Calculations on one Ar atom in Si40O40N18C10H14 model of amorphous SiOCN with 11 at.% hydrogen with transition-state theory on r²SCAN on r²SCAN+rVV10 geometries (remark: not checked against measurements; the glass is a bond-switching model; may hold only below about 10^5 Pa; uncertain by an order of magnitude or more; a real film may be far more permeable) yield a log10 permeability in mol/(m s Pa) at 25 °C (dilute-gas limit, median of 5 cells) of -35.8.
Calculations on one CO2 molecule in low-density amorphous form of SiO2 with transition-state theory on PBE0-D3(BJ) on r²SCAN+rVV10 geometries (remark: not checked against measurements; the glass is a bond-switching model; uncertain by an order of magnitude or more; a real film may be far more permeable; in some cells what the saddle joins is unconfirmed, or a lower path may be missing, or the top is approximate, as no saddle converged, or one of the path's saddles is unconfirmed, so the barrier may be too low) yield a log10 permeability in mol/(m s Pa) at 200 °C (dilute-gas limit, median of 5 cells) of -13.2, a log10 permeability in mol/(m s Pa) at 400 °C (dilute-gas limit, median of 5 cells) of -13.6 and a log10 permeability in mol/(m s Pa) at 900 °C (dilute-gas limit, median of 5 cells) of -13.9.
With transition-state theory on r²SCAN+rVV10, we obtain for one Ne atom in organosilicate glass (SiCOH) with CH3/Si = 2/3 (Si27C18O45H54 model) (at one supercell's bottleneck, with a closest Ne–H contact of 2.09 Å and its centre 1.88 Å from the nearest atom of the empty host) (remark: not checked against measurements; the glass is a bond-switching model; uncertain by an order of magnitude or more; a real film may be far more permeable) a log10 P at 25 °C for that cell (dilute-gas permeability P in mol/(m·s·Pa)) of -17.2, a log10 P at 200 °C for that cell (dilute-gas permeability P in mol/(m·s·Pa)) of -15.8 and a log10 P at 400 °C for that cell (dilute-gas permeability P in mol/(m·s·Pa)) of -15.1.
Calculations on one Ar atom in H-free a-SiO_xC_y with 9 at.% C (cell composition Si42C10O64) (single-cell bottleneck in a ring containing 6 silicon, 1 carbon and 5 oxygen atoms, center-to-nearest-atom distance 1.79 Å in the pristine glass, closest approach 2.44 Å between Ar and O) with transition-state theory on r²SCAN+rVV10 (remark: not checked against measurements; the glass is a bond-switching model; uncertain by an order of magnitude or more; a real film may be far more permeable) yield a log10 P at 200 °C for that cell (dilute-gas permeability P in mol/(m·s·Pa)) of -47.4, a log10 P at 400 °C for that cell (dilute-gas permeability P in mol/(m·s·Pa)) of -37.6 and a log10 P at 900 °C for that cell (dilute-gas permeability P in mol/(m·s·Pa)) of -27.7.